Simulation summary

| compound | space group | theory | electron mass (at 11° from the normal to the bc plane) [m_e] | electron mass (at 11° from c) [m_e] | electron mass (along b) [m_e] |
|---|---|---|---|---|---|
| AgPb₂Br₅ | C2/c, no. 15 | r²SCAN+rVV10 | 0.53 | 1.1 | 1.6 |